DFT results

* an O vacancy with added N near the interface of amorphous Al2O3 on amorphous InGaZnO4, 6.6 Å into the amorphous InGaZnO4 from interface 2: TASK (remark: one site in one model; a metastable level in HSE06; the defect moves or rebonds away from this site; includes a wider rearrangement of the stack; an unsure charge correction; the same calculation in HSE06 missed its lab check) ε(+5/+4) − E_VBM, a-InGaZnO4 1.26 eV, ε(+4/+3) − E_VBM, a-InGaZnO4 1.43 eV
* Ga vacancy containing 3 extra H near the interface of an amorphous SiO2 film on amorphous InGaZnO4, 2.6 Å into the a-InGaZnO4 from interface 1: HISS (remark: one site in one model; the glass itself may hold the carrier; the passivant doesn't stay bonded at the defect; includes a wider rearrangement of the stack; an unsure charge correction; the same calculation in HSE06 missed its lab check) ε(+6/+5) − E_VBM, a-InGaZnO4 0.48 eV
* zinc substituting for hafnium near the interface of amorphous HfO2 on amorphous InGaZnO4, z = 1.3 Å into a-HfO2 (z = 0 at interface 2), bonding neighbors: 6 O: HISS (remark: one site in one model; a metastable level in HSE06; includes a wider rearrangement of the stack; involves a charge at which the stack's own anions bond to each other; the same calculation in HSE06 missed its lab check) ε(+2/+1) − E_VBM, a-InGaZnO4 2.34 eV, ε(+1/0) − E_VBM, a-InGaZnO4 1.97 eV, ε(0/-1) − E_VBM, a-InGaZnO4 2.82 eV